Computed values

Crystal; Space group; Case; Theory; Adsorption energy E_ads of OH calculated using HSE06 with the D4 dispersion correction [eV]
La₂NiO₄; P4₂/ncm; (100) face; the study of adsorption in HSE06+D4 (starting from r2SCAN's structures); -0.03
samarium pyrogermanate; C2/m; (110) face; the study of adsorption in HSE06+D4 (starting from r2SCAN's structures); 1.91